DD-PBE0 on HSE06 geometries gives the Vac_N-Mn_Ga complex in GaN (charge +1, spin 2, about Cs symmetry, nucleus: Ga with 4 N at 1.94 to 1.98 Å, 3.19 Å from the atom with the most spin, mean of 2 alike) (remark: the isotropic part lacks core polarization) a Fermi contact term for ⁶⁹Ga of 17.1 MHz and an axial hyperfine coupling constant b of ⁶⁹Ga (with A∥ = a + 2b) of 1.25 MHz.